formula  system  method  remark  shortest Mo–Mo bond [Å]  maximum Mo–Mo bond length [Å]  Mo–F(ads) bond length [Å]
bare Mo(110) slab  surface Mo atom (bonded to 10 Mo, and to F of the adsorbate; level with the adsorbate-free surface's top heavy atom; one of 6 alike) beside reacted NF3 (split into N (on Mo) and 3 × F (on Mo)), coverage 0.89 per nm²  r2SCAN+rVV10  other products may be lower  2.63  3.15  2.12